First-principles data

According to PET-OMat-S (machine-learned potential), Zn₂Hg₂S₃Se (space group P3m1) (remark: without LO-TO splitting) has a highest zone-center phonon of 307 cm-1.
At the DFT-PBE level, InZnAg₆ (space group P4/mmm) (ε = -2.4% along [100], all other strain components zero) shows a density of states within about 0.2 eV of the Fermi level of 0.294 states/eV per atom, an energy relative to the unstrained cell of 3.848 meV/atom and a uniaxial stress, positive in tension of -2.675 GPa.
At the HSE06@PBE level, Sn₃HfO₈ (space group Cmmm) (pressurized to 3 GPa) shows a calculated smallest direct gap of 2.713 eV.
According to DFT-PBE, SiSn (space group F-43m) (ε = +2% along [111], all other strain components zero) has a lowest optical phonon at the zone centre (negative if imaginary) of 322.8 cm⁻¹.
At the DFT-PBE level, In2GaSb3 (space group P3m1) shows a volume of 34.4 Å³/atom.
At the PBE+U level, Sr4ZrCr3O12 (space group Cmmm) shows a volume of 12.4 Å³/atom.
At the DFT-PBE level, zinc-blende aluminum phosphide (space group F-43m) (+2.25% (001) biaxial strain, out-of-plane dimension fixed) shows an energy relative to the unstrained cell of 11.73 meV/atom and a mean in-plane stress, positive in tension of 3.823 GPa.
At the rev-vdW-DF2 level, WCu₂S₂Se₂ (space group P2) (uniaxial strain ε = +3% along [010]) (remark: doubtful) shows a uniaxial stress, positive in tension of 2.700 GPa.
According to DFT-PBEsol, AlGa₅P₆ (space group Pm) ((001) in-plane biaxial strain of +1.5%) has a longest distance from P to its first shell of neighbours of 2.384 Å and a strain normal to the (001) plane of -0.690 %.
According to DFT-PBE, Mo5Ni (space group P-6m2) has a calculated band gap of 0.00 eV.
According to DFT-PBEsol, CaK₂C₂O₆ (space group R-3m) (ε = +4.5% along [1-100], all other strain components zero) has an energy relative to the unstrained cell of 8.734 meV/atom and a uniaxial stress, positive in tension of 4.645 GPa.
At the DFT (r2SCAN) level, MgCd2CoO4 (space group Cm) (-4.5% uniaxial strain along [001]) shows a volume of 13.8 Å³/atom.